Computed values

compound & symmetry & system & theory & remark & WF [eV] \\
\hline
AlNb$_5$Sn$_2$(101) slab & I4/mcm, No. 140 & 4.6 Å thick film & HISS & - & 4.1 \\
TiSn2S6 & - & Nb substituting for Ti in a sheet, 1 in 4 & PBEsol & - & 6.2 \\
CCr$_3$N(110) slab & Cmcm, No. 63 & 5.3 Å thick film & HISS & - & 3.8 \\
Mg4IrPtSi2 & P-6m2 & (11-20) surface, 8.4 Å film & LDA & - & 4.1 \\
AuBaBiPtSb(010) slab & P2$_1$/m, No. 11 & 9.6 Å thick film & r2SCAN+SOC & - & 3.7 \\
PdCu2 & I4/mmm & (001) surface, 17.8 Å film & HSE06 & doubtful & 4.3 \\
D019 InTi$_3$(10$\bar{1}$0) slab & - & 15.2 Å thick film & LDA & - & 4.3 \\
MoReS$_6$Ti & Cm, No. 8 & 2D sheet, number of layers: 1 & LDA & - & 5.7 \\
LaNiGeN & P4/nmm & (100) surface, 7.6 Å film & r²SCAN & - & 2.8 \\
Mn$_2$Zn$_5$(001) slab & C2/c, No. 15 & 10.2 Å thick film & HISS & not the ground state & 3.8 \\
GeSbTa(100) slab & P4/nmm, No. 129 & 11.1 Å thick film & r2SCAN+SOC & - & 4.4 \\
V & - & (111) film, about 8 Å thick, with Ta for the outermost V & PBEsol & - & 3.4 \\